Simulation summary

## Cr3V5 [P4/mmm, no. 123]
DFT-LDA results
density of states within about 0.2 eV of the Fermi level: 1.167 states/eV per atom

## PbH3BrClF [Pnma, no. 62], under an applied pressure of 1 GPa
r2SCAN+D3(BJ) results
longest distance from H to its first shell of neighbours: 1.739 Å
change in volume: -11.82 %

## SnGe2C [P3m1, no. 156]
mBEEF results
remark: doubtful: it includes the strain energy of another functional's geometry
formation energy: 1.13 eV per atom

## SrCsH3 [Pm-3m, no. 221]
HSE06+D3(BJ) results
calculated smallest direct gap: 3.865 eV

## Mo2Ru3Ni3 [P-6m2]
DFT (r2SCAN) results
lattice constant a: 5.355 Å
lattice constant c: 4.171 Å
density: 10.76 g/cm³
mean distance to the nearest neighbour: 2.589 Å

## Ni3Ge [P63/mmc, no. 194]
DFT (r2SCAN) results
lattice constant a: 5.024 Å
lattice constant c: 4.038 Å
density: 9.360 g/cm³
mean distance to the nearest neighbour: 2.484 Å

## Hf2NbCr3N6 [P3m1, no. 156]
TM results
density of states within about 0.4 eV of the Fermi level: 0.280 states/eV per atom
spin polarisation near the Fermi level: -16.33 %
largest spin moment on one atom: 2.575 μB

## manganese monoselenide [P-3m1, no. 164]
LDA (VWN) results
remark: not the ground state
density of states within about 0.2 eV of the Fermi level: 0.810 states/eV per atom
mean Fermi velocity: 2.902 10⁵ m/s
spin polarisation near the Fermi level: 30.14 %
largest spin moment on one atom: 2.137 μB